[ωB97M-V//ωB97X-D3(BJ)] reactant adduct in the vapor-phase protolysis step RuF5 + CH3CH2OH → Ru(CH3CH2O)F4 + HF, quartet spin state (remark: not checked against measurements): enthalpy change from the free reactants at 298 K = -169.0 kJ/mol
[PBE0-D3(BJ)//ωB97X-D3(BJ)] reactant complex of the gas-phase oxygen transfer WCp2 + N2O → WOCp2 + N2, S = 1 (remark: not checked against measurements; strong spin-orbit coupling is left out): enthalpy change from the free reactants at 298 K = -8.7 kJ/mol
[PBE0-D3(BJ)//ωB97X-D3(BJ)] reactant complex of the gas-phase protolysis SiH(N(CH3)2)3 + HCOOH → SiH(N(CH3)2)2(OCHO) + HN(CH3)2, singlet state (remark: not checked against measurements): enthalpy change from the free reactants at 298 K = -42.5 kJ/mol
[ωB97M-V//ωB97X-D3(BJ)] the reactant complex of the gas-phase abstraction Rh(EtCp)(CO)2 + H → Rh(cyclo[C(CH2CH2)CHCHCHCH])(CO)2 + H2, doublet (remark: not checked against measurements): enthalpy change from the free reactants at 298 K = -106.9 kJ/mol